First-principles data

HSE06 gives Rb<sub>3</sub>S<sub>2</sub>F (space group P6<sub>3</sub>/m) a theoretical band gap of 2.85 eV.

r²SCAN gives W7Si3 (space group P4/nmm) a theoretical band gap of 0.00 eV.

HSE06 gives RbLu(NO<sub>3</sub>)<sub>4</sub> (space group P-42<sub>1</sub>c) a theoretical band gap of 5.84 eV.

HSE06 gives Sr<sub>2</sub>Ca<sub>2</sub>MnTiGe<sub>2</sub>O<sub>12</sub> (space group P1) a theoretical band gap of 2.95 eV.

HSE06 gives α-aluminium fluoride (space group R-3c) a theoretical band gap of 10.52 eV. In the lab, AlF3 (R-3c) shows a band gap of 11.0 eV (approximate value).

r²SCAN predicts that HfTi7 (space group Fm-3m) has a theoretical band gap of 0.00 eV.

r2SCAN+rVV10 predicts that Y2ZnAs2Se (space group R3m) has a theoretical band gap of 0.39 eV.

HSE06 predicts that TlInSiF<sub>6</sub> (space group Fm-3m) has a theoretical band gap of 4.79 eV.